Computed values

tetragonal Ba₃Sc₂Cu₂O₅Se₂ in I4/mmm by SevenNet-0 (machine-learned potential) (remark: doubtful: the cell is unstable against strain in DFT) → bulk modulus 72 GPa
α-elemental tin, +0.5% biaxial strain in the (110) plane by PET-OMat-S (machine-learned potential) → energy relative to the unstrained cell 0.377 meV/atom, mean in-plane stress, positive in tension 0.316 GPa
Hg3ZnSeTe3 in Pmm2 by HSE06 → computed smallest direct gap 0.305 eV
tetragonal MgMoRu₂ in P4/mmm by PET-OMat-S (machine-learned potential) → lowest optical phonon at the zone centre (negative if imaginary) 97.82 cm⁻¹
monoclinic PbSn₅S₆ in C2/m by LDA → volume 23.3 Å³/atom
orthorhombic copper germanium sulphide in Cmc2₁ by PBEsol → elastic Debye temperature 359.5 K; vs observed: Cu2GeS3 (Cc): Debye temperature 254 K (300 K)
orthorhombic silicon ditelluride in Ibam by vdW-DF-cx → lowest optical phonon at the zone centre (negative if imaginary) 69.28 cm⁻¹
tetragonal Mg₄RhCu in I422, +6.75% shear strain between [110] and [001] by optB88-vdW → density of states within about 0.2 eV of the Fermi level 0.270 states/eV per atom
trigonal Fe₂Al₃ in P3̄m1, on the lattice of Fe2Ga3 by LDA (VWN) → density of states within about 0.2 eV of the Fermi level 0.843 states/eV per atom, spin polarisation near the Fermi level -49.50 %, largest spin moment on one atom 1.669 μB
tetragonal LaMg₆Al₂ in P4/mmm by PBEsol → bulk modulus 46 GPa
hexagonal Zr₃NiAuCuAl₃ in P6̄ by PET-OMat-S (machine-learned potential) → lowest optical phonon at the zone centre (negative if imaginary) 101.8 cm⁻¹
rhombohedral Zr₃Si₄C₇ in R3m by r2SCAN → lowest optical phonon at the zone centre (negative if imaginary) -43.83 cm⁻¹